Computed values

compound & space group & case & theory & remark & result \\
\hline
isolated Sn adatom on the bare RuAl(110) surface & - & - & transition-state theory on RPBE with rev-vdW-DF2's prefactor & the same calculation in r2SCAN+rVV10 missed its lab check on barriers & site-to-site jump frequency per path along the easiest direction at 25 °C 73 s⁻¹; site-to-site jump frequency per path along the easiest direction at 100 °C 11000 s⁻¹; site-to-site jump frequency per path along the easiest direction at 250 °C 3.1e+06 s⁻¹; site-to-site jump frequency per path along the easiest direction at 400 °C 7.1e+07 s⁻¹ \\
beta-Ga2O3 & C2/m & C on O's site next to C on O's site, charge +1, spin 1/2, on the O site with 3 Ga at a mean 1.91 Å and the O site with 3 Ga at a mean 1.91 Å, about Ci symmetry, nucleus: O with 4 Ga at 1.87 to 2.05 Å, 2.8 Å from the atom with the most spin, mean of 2 alike & HSE06 & - & isotropic hyperfine interaction with the oxygen-17 nucleus 0.33 MHz; electron–nuclear dipolar coupling constant T for ¹⁷O (A∥ = A$_{iso}$ + 2T) -5.30 MHz; ¹⁷O nuclear quadrupole coupling e²Qq/h -1.76 MHz; η$_{EFG}$ 0.88; Voronoi spin population of the atom 0.029 electrons; atomic p spin population ρ$_p$ (PAW sphere) 0.023 electrons \\
β-Si$_3$N$_4$(0001) with surface densities of 6.0 nm⁻² for NH$_2$ and 6.0 nm⁻² for NH & - & band of the rock of NH2 bonded to Si (3 modes per cell) at the reacting site before the step N-H* + Ru(EtCp)(dmpd) → N-Ru(EtCp)* + Hdmpd (dmpd = 2,4-dimethylpentadienyl), simulation cell of 1.5 nm² & r2SCAN+rVV10 & such values missed their lab check in r2SCAN+rVV10 & harmonic vibrational frequency of the band's lowest mode 875 cm^-1; harmonic vibrational frequency of the band's highest mode 910 cm^-1; harmonic vibrational frequency for an electric field normal to the surface 902 cm^-1; harmonic vibrational frequency (E ∥ surface) 876 cm^-1 \\
C transport along the Σ5 (001) twist grain boundary in fcc Cu & - & - & RPBE & the same calculation in r2SCAN missed its lab check; may depend on the cell's width & E$_m$(C_i) along [-130] 0.60 eV \\